Computed values

HSE12s predicts that Mg3Y3PtSi2 (P-62m) has a N(E) within ~0.2 eV of E_F of 0.268 states/eV per atom.
HSE06 predicts that GaCdSbSe (R3m, no. 160) has an a of 4.336 Å, a lattice parameter c of 21.35 Å, a D_calc of 5.485 g/cc, a ⟨d_NN⟩ of 2.570 Å and an average bond length from Se to its 4 closest atoms of 2.637 Å.
optB86b-vdW predicts that InPt4Ba (F-43m, no. 216) has a N(E) within ~0.2 eV of E_F of 0.312 states/eV per atom.
HISS gives HfNbC2 (P-6m2) a calculated energy band gap of 0.00 eV.
PBEsol predicts that La6As2SbBi3 (C2/m, no. 12) (remark: without LO-TO splitting) has a highest-frequency Γ mode without LO–TO splitting of 149 cm-1.
r²SCAN+SOC predicts that MnAu4 (I4/m) has a N(E) within ~0.2 eV of E_F of 0.290 states/eV per atom, a maximum site-projected spin moment of 4.212 μB and a maximum absolute site-resolved orbital moment m_orb of 0.008 μB. Experimentally, it has an ordered moment of 4.15 μB (for Mn, ordered alloy).
PBEsol gives Sn3Ge2C (I-4m2) (+2% uniaxial strain along [001], other dimensions held) a lowest zone-center optical phonon frequency (negative if imaginary) of 45.99 cm-1.
r²SCAN+SOC gives LaRu2B2 (I4/mmm) a N(E) within ~0.2 eV of E_F of 0.457 states/eV per atom.
PBEsol predicts that AlZn2Hg3 (Cmmm, no. 65) has a cell volume per atom of 19.1 Å3/atom.
SOGGA11-X gives AlHg2AuS4 (I-42m, no. 121) (on the lattice of AgHg2AlS4) (remark: doubtful) a calculated energy band gap of 2.73 eV.
BLYP gives Nb3V (P4/mmm, no. 123) a cell volume per atom of 17.7 Å3/atom.
SG4 gives GeSi10C (P3m1) (remark: without LO-TO splitting) a highest-frequency Γ mode without LO–TO splitting of 720 cm-1.
rMS-RPBEl gives Pb5Sn3Rh4 (P-43m, no. 215) (+2.4% uniaxial strain along [110]) an energy difference ΔE with respect to the unstrained lattice of 1.279 meV/atom and an axial stress under uniaxial loading (tensile positive) of 1.032 GPa.
r²SCAN+D3(BJ) gives K2RbNaOI2 (I4mm, no. 107) a cell volume per atom of 33.2 Å3/atom.
TM gives SnAuSb2 (Cmmm, no. 65) (at 1 GPa) a N(E) within ~0.2 eV of E_F of 0.438 states/eV per atom and an average Fermi velocity of 9.439 10⁵ m/s.
PBEsol predicts that BiCuMgK3O6 (C2, no. 5) (remark: doubtful: the gap is so narrow that the bands may be inverted) has a hole conductivity effective mass (directional harmonic mean) of 5.936 mₑ.
HSEsol+SOC gives SnInSb (P63mc, no. 186) (-2.4% uniaxial strain along [0001]) (remark: doubtful) a N(E) within ~0.2 eV of E_F of 0.341 states/eV per atom.
r2SCAN predicts that Ta4CN3 (Cmm2, no. 35) has a λ_ep of 0.338 and an electronic MFP λ_e (T = 300 K) of 5.747 nm.
HSE06+D3(BJ) predicts that Zr2PtS4Se2 (C2/m) has a calculated direct band gap of 1.437 eV and a hole conductivity effective mass (directional harmonic mean) of 0.334 mₑ.
LDA predicts that Mn3Mg2STe4 (R3m) (remark: not the ground state) has a maximum site-projected spin moment of 4.839 μB.
HSE06+D3(BJ) gives α-AuO2F6 (at 1 GPa) a calculated energy band gap of 2.10 eV.
optB86b-vdW predicts that KGeO6I (P312, no. 149) (+2.4% uniaxial strain along [1-100], other dimensions held) has an energy difference ΔE with respect to the unstrained lattice of 4.404 meV/atom and an axial stress under uniaxial loading (tensile positive) of 4.253 GPa.
PET-OMat-S (machine-learned potential) gives Mo5Ta2Ti (I4/mmm, no. 139) (remark: without LO-TO splitting) a highest-frequency Γ mode without LO–TO splitting of 264 cm-1.
PBEsol gives SnLa3O (Pm-3m, no. 221) a cell volume per atom of 24.9 Å3/atom.
SevenNet-l3i5+D3(BJ) (machine-learned potential) predicts that ZnCd6Se3Te4 (R3m, no. 160) has a lowest zone-center optical phonon frequency (negative if imaginary) of 14.44 cm-1.
HSE06 predicts that magnesium fluorotitanate (C2/m, no. 12) has a calculated energy band gap of 6.89 eV.
LDA gives NaCeS2 (R-3m) a cell volume per atom of 22.6 Å3/atom.
PBEsol predicts that L21 Zn2AgAu has an electron-phonon resistivity at 300 K of 6.5 micro-ohm cm.
OFR2 predicts that AuBaAs (P-6m2, no. 187) has a cell volume per atom of 26.7 Å3/atom.
r²SCAN0 predicts that Ga3InP3As (R3m, no. 160) has a calculated direct band gap of 2.080 eV.
r2SCAN gives BiHgOTe (C2, no. 5) a D_calc of 9.291 g/cc, a ⟨d_NN⟩ of 2.467 Å, an a of 5.775 Å, a lattice constant b of 5.749 Å, a lattice parameter c of 12.20 Å and an interaxial angle β in the conventional cell of 102.5 °.
r2SCAN predicts that PdNiPt4Fe6 (I4/mmm, no. 139) has a N(E) within ~0.4 eV of E_F of 0.626 states/eV per atom, a spin polarization near the Fermi level of -56.81 %, a frequency of the highest optical mode at Γ in the computed cell of 263.8 cm-1, a maximum site-projected spin moment of 3.251 μB and a mixing energy relative to Fe3Pt2Pd and Fe3Pt2Ni in the P4/mmm structure of 4.776 meV/atom.